| formula | symmetry | case | functional | remark | shortest interatomic distance d(Ir–Ir) at the highest stress for pairs that were neighbours before straining [angstrom] | max. Ir-Ir interatomic distance at max. stress (zero-strain neighbor list) [angstrom] |
|---|---|---|---|---|---|---|
| iridium | Fm-3m | constant hydrostatic P = −2 GPa, tension ∥ [100], other σij relaxed, σ and ε referenced to the state under P alone | r2SCAN | past the first instability in r2SCAN | 2.6 | 2.99 |